Simulation summary

## trigonal YHf$_{2}$N$_{3}$ [#164]
r²SCAN results
electrons per atom (filled shells, Y 4d): 1.7
band centre from the Fermi level (filled shells, Y 4d): -4.00 eV
electrons per atom (filled shells, Hf 5d): 2.3
band centre from the Fermi level (filled shells, Hf 5d): -4.71 eV
electrons per atom (filled shells, N 2p): 4.1
band centre from the Fermi level (filled shells, N 2p): -5.18 eV

## monoclinic K$_{3}$SnTe$_{3}$ [#14]
r2SCAN+rVV10 results
electrons per atom (filled shells, K 3p): 6.0
band centre from the valence band top (filled shells, K 3p): -13.79 eV
electrons per atom (filled shells, Sn 5s): 1.4
band centre from the valence band top (filled shells, Sn 5s): -7.46 eV
electrons per atom (filled shells, Sn 5p): 2.4
electrons per atom (filled shells, Te 5s): 1.8

## mu-Nb$_{6}$Fe$_{7}$ [#166]
r²SCAN results
electrons per atom (filled shells, Nb 4d): 4.3
band centre from the Fermi level (filled shells, Nb 4d): -2.14 eV
electrons per atom (filled shells, Fe 3d): 6.7
band centre from the Fermi level (filled shells, Fe 3d): -2.58 eV

## tetragonal Rh$_{2}$AgZn$_{9}$ [#123]
r²SCAN results
electrons per atom (filled shells, Rh 4d): 8.9
band centre from the Fermi level (filled shells, Rh 4d): -2.57 eV
electrons per atom (filled shells, Ag 4d): 9.9
band centre from the Fermi level (filled shells, Ag 4d): -5.72 eV
electrons per atom (filled shells, Zn 3d): 10
band centre from the Fermi level (filled shells, Zn 3d): -7.83 eV

## Rb3GeSe3 [C2/m]
r2SCAN+rVV10 results
electrons per atom (filled shells, Rb 4p): 6.0
band centre from the valence band top (filled shells, Rb 4p): -10.65 eV
electrons per atom (filled shells, Ge 4s): 1.3
band centre from the valence band top (filled shells, Ge 4s): -8.67 eV
electrons per atom (filled shells, Ge 4p): 2.4
electrons per atom (filled shells, Se 4p): 4.9

## triclinic Li$_{3}$Cr$_{2}$O$_{5}$ [#2]
r2SCAN+U results
electrons per atom (filled shells, Cr 3d): 4.1
band centre from the valence band top (filled shells, Cr 3d): -2.82 eV
electrons per atom (filled shells, O 2p): 5.1
band centre from the valence band top (filled shells, O 2p): -3.42 eV

## hexagonal SrLa$_{2}$Ge$_{6}$ [#191]
r²SCAN results
electrons per atom (filled shells, La 5d): 2.1
band centre from the Fermi level (filled shells, La 5d): -2.43 eV
electrons per atom (filled shells, La 4f): 0.2
band centre from the Fermi level (filled shells, La 4f): -1.40 eV
electrons per atom (filled shells, Ge 4s): 1.4
band centre from the Fermi level (filled shells, Ge 4s): -8.58 eV

## rhombohedral CuFeF$_{6}$ [#148]
r2SCAN+U results
electrons per atom (filled shells, Cu 3d): 8.7
band centre from the valence band top (filled shells, Cu 3d): -4.72 eV
electrons per atom (filled shells, Fe 3d): 5.5
band centre from the valence band top (filled shells, Fe 3d): -4.98 eV
electrons per atom (filled shells, F 2p): 5.6
band centre from the valence band top (filled shells, F 2p): -2.09 eV